Simulation summary

At the PET-OMAD-S (machine-learned potential) level, a (11-20)-oriented hexagonal Al2La2I surface (space group P6_3/mmc) (4.4 Å film) shows a surface energy σ of 0.8 J/m^2.
According to WC, a (001)-oriented MgO surface (4.2 Å film) (remark: doubtful: it includes the strain energy of another functional's geometry) has a surface energy σ of 1.0 J/m^2. Measurements on it find a surface energy of 1.2 J/m² ((001) face, extrapolated to 0 K).
According to PBE, a (001)-oriented monoclinic ZrLa2BaO6 surface (space group P2_1/c) (9.0 Å film) (remark: doubtful: it includes the strain energy of another functional's geometry) has a surface energy σ of 0.7 J/m^2.
At the PBEsol level, a (11-20)-oriented CuPt-type In0.5Ga0.5As surface (6.3 Å film) (remark: doubtful: it includes the strain energy of another functional's geometry) shows a surface energy σ of 0.6 J/m^2.